{"formula": "ZrSiO4", "sg": "#141", "case": "pair made of oxygen-site fluorine and silicon-site aluminum, defect charge of 0", "xc": "r2SCAN", "remark": "such values missed their lab check, which had only other elements", "ΔEB(Zr 3d) w.r.t. perfect bulk (initial-state approx., 1 atom, 2.7 Å from defect center) [eV]": 0.07, "ΔEB(Zr 3d) w.r.t. perfect bulk (initial-state approx., 1 atom, 3.0 Å from defect center) [eV]": 0.24, "ΔEB(Zr 3d) w.r.t. perfect bulk (initial-state approx., 1 atom, 3.5 Å from defect center) [eV]": -0.20, "initial-state Zr 3d core-level binding-energy shift relative to the perfect crystal, averaged over 2 atoms 3.9 Å from the defect center [eV]": -0.23}
{"formula": "monoclinic ZrO2", "case": "pair made of zirconium-site titanium and zirconium-site strontium, defect charge of -2", "xc": "r2SCAN", "remark": "such values missed their lab check, which had only other elements", "ΔEB(Zr 3d) w.r.t. perfect bulk (initial-state approx., 1 atom, 3.1 Å from defect center) [eV]": -0.33, "ΔEB(Zr 3d) w.r.t. perfect bulk (initial-state approx., 1 atom, 4.3 Å from defect center) [eV]": -0.53}
{"formula": "HfZrO4", "sg": "Pc", "case": "Ta on Hf's site next to a vacancy of Zr, polar orthorhombic phase, Hf and Zr in alternate (001) planes, charge -3", "xc": "r2SCAN", "remark": "such values missed their lab check, which had only other elements", "ΔEB(Zr 3d) w.r.t. perfect bulk (initial-state approx., 1 atom, 3.0 Å from defect center) [eV]": -0.61, "ΔEB(Zr 3d) w.r.t. perfect bulk (initial-state approx., 1 atom, 3.3 Å from defect center) [eV]": -0.72, "ΔEB(Hf 4f) w.r.t. perfect bulk (initial-state approx., 1 atom, 3.8 Å from defect center) [eV]": -0.49, "ΔEB(Hf 4f) w.r.t. perfect bulk (initial-state approx., 1 atom, 4.7 Å from defect center) [eV]": -0.57}